clean (0001) facet of Ru, reaction Ru(chd)(CO)3 → Ru(chd)(CO)2* + CO* (Ru(chd)(CO)3 = tricarbonyl(1,3-cyclohexadiene)ruthenium) at a full inhibitor layer of (dimethylamino)trimethylsilane (bound by SiMe3(NMe2) → SiC5H14N* + ½ H2; 1.9 per nm²), 1.57 nm² supercell | rev-vdW-DF2//r2SCAN+rVV10 (remark: not checked against measurements; the inhibitors move aside, over an unknown barrier; the top may be a constrained point on the way into the layer) | transition-state energy referenced to the reactants at infinite separation -0.22 eV | ΔE‡ shift of the TS level by the inhibitor (inhibited − uninhibited, best site on each) 3.22 eV
sapphire (Al₂O₃), Mg incorporated on the Al sublattice (Mg_Al), defect charge -1, conc. 1E20 cm-3, w/o free-carrier scattering, directional avg. | PBEsol (partly with r2SCAN force constants) + T-matrix and Boltzmann transport (remark: the same calculation in r2SCAN missed its lab check on dopants that give free carriers) | lattice thermal conductivity at 300 K with defect scattering from the mass difference only 36.4 W/m-K
Si, substitutional N impurity next to a substitutional C impurity (N_Si–C_Si), charge 0, spin 1/2, about C3v symmetry, nucleus: N with 3 Si at 1.83 Å, part of the defect, 3.56 Å from the atom with the most spin | HSE (remark: sensitive to the k-mesh) | ¹⁴N quadrupole coupling constant e²qQ/h -3.35 MHz | electric field gradient asymmetry parameter 0.00 | spin-up minus spin-down electron count in the atom's Voronoi cell 0.008 electrons | net s-electron spin within the atom's projector augmented-wave sphere 0.001 electrons | l = 1 component of the spin population in the atom's PAW sphere 0.001 electrons
InGaZnO4 (P2/m), vacancy of O next to a vacancy of Zn, with its cations ordered, on the O site with 2 Ga + 2 Zn neighbours at a mean 1.99 Å, net spin 1 μB at charge +1 and 0 μB at charge 0 | HSE (remark: one charge is never the lowest (negative U); such values missed their lab check) | spectral width of the emission at T = 0 K (e⁻ capture, initial q = +1) 0.51 eV
aqueous C7H5N2⁻, singlet; ligand, in any protonation state: benzimidazole | B3LYP-D4/C-PCM with no outer waters | zero-point vibrational energy 276.9 kJ mol⁻¹
Mo, substitutional Cr impurity (Cr_Mo) | RPBE (remark: the same calculation in PBEsol missed its lab check) | diagonal component of the isotropic elastic dipole tensor, P11 = P22 = P33 (positive for lattice expansion) -5.7 eV
C2H5 adsorbed on Al-terminated RuAl(100) | RPBE//rev-vdW-DF2 (remark: the same calculation in rev-vdW-DF2 missed its lab check) | E_form using CH₄ gas and H₂ gas as references 1.27 eV
4H-SiC (P63mc), interstitial Zn | DD-RSH-CAM | shortest Zn–C separation, defect charge 0 1.87 angstrom
BrF₃ adsorbed on the α-cristobalite SiO₂ (101) surface (4.9 single silanols nm⁻²), undissociated, 0.61 molecules/nm² | RPBE-D3//r2SCAN+rVV10 (remark: the same calculation in r2SCAN+rVV10 missed its lab check) | electronic adsorption energy ΔE_ads, exothermic negative -0.69 eV
the gas-phase oxidative addition IrCl(CO)2 + SiH4 → IrH(SiH3)Cl(CO)2 | ωB97X-D3(BJ) | Si···H distance for the cleaved bond in the product 2.26 angstrom | Mayer bond order of the broken Si-H bond in the product 0.17 | r_Ir–Si (new bond, product geometry) 2.34 angstrom | MBO of the newly formed Ir–Si bond in the product 0.97 | r_Ir–H (new bond, product geometry) 1.58 angstrom | MBO of the newly formed Ir–H bond in the product 0.75
unsupported (110) nanosheet comprising 8 cationic layers of t-HfO₂ (P42/nmc), top and bottom surfaces each with 2 H₂O added per 26 Å², Miller indices of the 3.6 × 3.6 × 5.2 Å cell | r2SCAN+rVV10 (remark: not checked against measurements; it may have no barrier to the lower form; only metastable) | mean surface M–(μ_2-OH) distance 2.20 angstrom | mean Bader charge qB of surface OH species shared by 2 metal centres -0.68 e
gas-phase reaction In(iPr-fmd)3 + NH3 → In(NH2)(iPr-fmd)2 + HiPr-fmd, iPr-fmd: N,N'-diisopropylformamidinato | transition-state theory on PBE0-D3(BJ) (remark: not checked against measurements; the saddle lies below the separated products; the barrier from the reactants' complex may be much higher) | base-10 logarithm of the per-molecule reaction rate in s⁻¹ at 200 °C and p(co-reactant) = 100 Pa 3.0 | base-10 logarithm of the per-molecule reaction rate in s⁻¹ at 300 °C and p(co-reactant) = 100 Pa 3.6 | base-10 logarithm of the per-molecule reaction rate in s⁻¹ at 400 °C and p(co-reactant) = 100 Pa 3.6
wurtzite Al₀.₈₃Sc₀.₁₇N doped with 12.5% La on the cation sites, zero pressure, one Al₃₄Sc₈La₆N₄₈ SQS, single-domain state | GGA-PBEsol (remark: not checked against measurements) | piezoelectric coefficient e33 2.19 C m⁻² | piezoelectric coefficient e31 -0.69 C m⁻² | piezoelectric coefficient e15 -0.50 C m⁻² | e31,f -1.83 C m⁻²
clean (111) facet of Pt, reaction Si(nPr)(OMe)3 → C6H15O3Si* + H* (by C-H scission; Si(nPr)(OMe)3 = trimethoxy(propyl)silane), 1.07 nm² supercell | r2SCAN+rVV10 (remark: its electronic state is in doubt) | Bader charge on the reacting Pt atom in the transition state 0.01 e | Bader charge on the reacting C atom in the transition state -0.87 e | Bader charge on the reacting H atom in the transition state 0.10 e
O_N at the 180° domain wall parallel to (101̄0) in hexagonal wurtzite AlN, zigzag inversion domain boundary IDB*, +4% biaxial strain in the basal plane, charge state +1, one defect per 94 Å² of wall area | HSE06 on r2SCAN+rVV10 geometries (remark: not checked against measurements; uncorrected for its images' field, which can attract the wall) | energy of attraction between the defect and the domain wall (negative if they repel) 0.101 eV | magnitude of the defect energy difference between the two domains 0.000 eV
gaseous AgCl(CO), name: carbonylchlorosilver | ωB97M-V without VV10//ωB97X-D3(BJ) | dipole moment 6.28 D
the gas-phase dissociative electron attachment e⁻ + AsH3 → AsH2 + H⁻ | ωB97M-V//ωB97X-D3(BJ) (remark: not checked against measurements) | 0 K thermochemical limit for the reaction 2.33 eV
CF(ads) on Co(0001) | rev-vdW-DF2 | nearest surface Co distance from adsorbate C 1.86 angstrom | carbon–fluorine bond length in the adsorbate 1.33 angstrom
a (110) superlattice of rock-salt MgO and BeO, 7 and 1 cation planes in turn, stress-free, space group Pm | HSE06 on r2SCAN+rVV10 geometries (remark: not checked against measurements) | calculated band-gap energy 6.62 eV
a free-standing (-111) film of 5 cation layers cut from monoclinic (P21/c) ZrO2, with 1 × (O added as a peroxide) on each face per 44 Å² cell | one-shot HSE06 on r2SCAN+rVV10 orbitals and geometries (remark: not checked against measurements) | surface energy (mean of both faces, relative to the crystal and free O2 at 0 K) 1.16 J/m^2 | energy with respect to the bulk monoclinic (P21/c) phase and isolated O₂ at 0 K 321.0 meV per cation | chemisorption energy per O from O₂ as a peroxo species on the bare film (negative when favoured) 0.320 eV | ΔIP vs. bare film (bulk VBM reference, mean of both surfaces) 0.21 eV
amorphous phase of In-Ga-Zn-O with 4:2:3 cation stoichiometry, O atom (of a hydroxyl; neighbours Zn at 1.97 Å (which has 4 O), In at 2.15 Å (5 O), Zn at 2.24 Å (4 O); H at 1.005 Å; 1.0 Å from the defect) at interstitial H (charge +1; as a hydroxyl; nearest metals Zn at 2.4 Å, In at 2.5 Å, Zn at 2.6 Å, In at 2.7 Å and Ga at 3.0 Å) | LAK with a full core hole on r2SCAN geometries (remark: such values missed their lab check; a learned potential made the glass) | ΔE_onset (O K-edge XAS, relative to the same atom without the defect) 2.45 eV | defect-induced shift of the same atom's O K-edge absorption centroid 1.00 eV
Ir (Fm3̄m), (3 1 0) facet, 15.8 Å thick slab, relaxed (1×1) surface, cleaved between atomic layers 0.61 Å apart, Ir atom 2.27 Å below the topmost atom | r²SCAN | atomic displacement along the outward surface normal from the bulk-truncated position -0.02 angstrom | displacement parallel to the surface from the ideal bulk site 0.04 angstrom | Bader effective charge Q 0.07 e | closest Ir–Ir separation 2.577 angstrom
clean C54-TiSi₂(001), reaction HfCp(NMe2)3 → Hf(NMe2)3* + C5H5* (HfCp(NMe2)3 = (cyclopentadienyl)tris(dimethylamido)hafnium), 1.57 nm² supercell | optB88-vdW//r2SCAN+rVV10 (remark: r2SCAN+rVV10 missed its lab check on barriers; a higher saddle may lie on the way; the adsorbed molecule has a nearly broken bond; the slab has a lower form) | Ea from the adsorbed state 0.50 eV
GaN, H in an interstitial position next to a Ga vacancy defect (Hᵢ–Vac_Ga), charge 0, spin 1, about Cs symmetry, nucleus: Ga with 4 N at 1.89 to 1.98 Å, 4.7 Å from the atom with the most spin | PBEsol on HSE06 geometries | ⁶⁹Ga quadrupole coupling constant -17.0 MHz | spin-up minus spin-down electron count in the atom's Voronoi cell 0.004 electrons
the transition state of the gas-phase ligand exchange RhCl(CO)2 + BH3 → RhH(CO)2 + BH2Cl, singlet path, step 2 of 2 | ωB97X-D3(BJ) | B-Cl internuclear distance for the bond formed in going from reactants to products 1.86 angstrom | B-Cl MBO (bond formed on reaction) 0.99
product complex of the gas-phase ligand exchange AlH(CH3)2 + AlH3 → AlH2(CH3) + AlH2(CH3), 2S+1 = 1 | r2SCAN-D4//ωB97X-D3(BJ) (remark: not checked against measurements) | H − H(separated reactants) at 298 K -157.0 kJ mol⁻¹
amorphous InZnO_x (In/Zn = 1/3), O atom (bonded to 4 Zn; 2.57 Å from the defect) at an O vacancy (charge +2; the missing O was bonded to 4 Zn; nearest metals Zn at 2.4 Å, Zn at 2.5 Å, Zn at 2.5 Å, Zn at 2.6 Å and Zn at 2.8 Å) | r²SCAN (remark: such values missed their lab check; a learned potential made the glass; the sign means little, as η is near 1) | electric quadrupole coupling constant C_Q of the O-17 nucleus 2.52 MHz | quadrupolar asymmetry parameter ηQ 0.94
HfSiO₄ (amorphous), one H2 molecule, site of lowest insertion energy in one supercell, nearest atom of the unperturbed glass 2.73 Å from its center, tightest contact H–O 2.54 Å | r2SCAN on r2SCAN+rVV10 geometries (remark: not checked against measurements; a learned potential made the glass) | E_sol (vs. free gas, < 0 if bound) -0.12 eV
an adlayer of N(CH3)2 on Si-terminated tetragonal MoSi2(112), 1.24 nm² cell | optB88-vdW//rev-vdW-DF2 (remark: not checked against measurements; the surface itself rearranges) | E_f/adsorbate (mean) at 5.6 per nm², gas references CH₄, NH₃ and H₂ 1.02 eV | E_f/adsorbate (mean) at 6.5 per nm², gas references CH₄, NH₃ and H₂ 1.29 eV
neutral Na atom interacting with a neutral Tc atom in vacuum, lowest-energy electronic solution found | scalar-relativistic r2SCAN | ΔE from the lowest to the next-lowest electronic configuration found at R = 1.3 Å 0.01 eV | ΔE from the lowest to the next-lowest electronic configuration found at R = 1.4 Å 0.22 eV | ΔE from the lowest to the next-lowest electronic configuration found at R = 1.5 Å 0.45 eV | ΔE from the lowest to the next-lowest electronic configuration found at R = 1.6 Å 0.26 eV | ΔE from the lowest to the next-lowest electronic configuration found at R = 1.8 Å 0.41 eV | ΔE from the lowest to the next-lowest electronic configuration found at R = 2 Å 0.50 eV
Pca2₁ HfO₂ with 3.12% Mn on cation sites, compensated by vacancies on 1.56% of O sites, mechanically free, single Hf₃₁MnO₆₃ SQS, monodomain, long axis as 1, polarization as 3, sign of P taken from the fluorite reference | r²SCAN (remark: not checked against measurements) | C44 90 GPa | C55 85 GPa | C66 125 GPa
monoclinic Ga₂O₃, Zn incorporated on the Ga sublattice (Zn_Ga), 4i lattice site, nearest-neighbour shell of 4 O atoms, mean separation 1.85 Å | HSE (remark: a lower state may be missing; not checked against measurements) | spectral width of the emission at T = 300 K (e⁻ capture, initial q = 0) 0.68 eV